First-principles data

DFT-HSE06 predicts that As0.35Sb0.14Se0.51 glass (remark: a learned potential made the glass) has a calculated bandgap energy with band tails omitted of 2.010 eV.
r2SCAN+D3 gives Ge0.22Si0.11Te0.67 glass (remark: a learned potential made the glass) a calculated bandgap energy with band tails omitted of 1.020 eV.
DFT-HSE06 predicts that Ge0.3Te0.112S0.588 glass (remark: a learned potential made the glass) has a calculated bandgap energy with band tails omitted of 2.542 eV.
r2SCAN+D3 gives amorphous As43Se57 (remark: a learned potential made the glass) a calculated bandgap energy with band tails omitted of 1.639 eV.
DFT-HSE06 gives Ge0.17Sb0.05Te0.616Se0.164 glass (remark: a learned potential made the glass) a calculated bandgap energy with band tails omitted of 1.400 eV.
DFT-HSE06 gives Ge0.23Te0.323S0.447 glass (remark: a learned potential made the glass) a calculated bandgap energy with band tails omitted of 1.907 eV.
DFT-HSE06 gives amorphous As46Si10Se22.4S21.6 (remark: a learned potential made the glass) a calculated bandgap energy with band tails omitted of 2.291 eV.
DFT-HSE06 predicts that amorphous Ge21As13Se66 (remark: a learned potential made the glass) has a calculated bandgap energy with band tails omitted of 2.420 eV.
DFT-HSE06 predicts that amorphous Ge30Te70 (remark: a learned potential made the glass) has a calculated bandgap energy with band tails omitted of 1.168 eV.
r2SCAN+D3 gives Ge–As–Se glass (20 at.% Ge, 10 at.% As and 70 at.% Se) (remark: a learned potential made the glass) a calculated bandgap energy with band tails omitted of 1.763 eV.
DFT-HSE06 gives amorphous Ge37Si10S53 (remark: a learned potential made the glass) a calculated bandgap energy with band tails omitted of 2.489 eV.
DFT-HSE06 predicts that Ge0.18Se0.246S0.574 glass (remark: a learned potential made the glass) has a calculated bandgap energy with band tails omitted of 2.955 eV.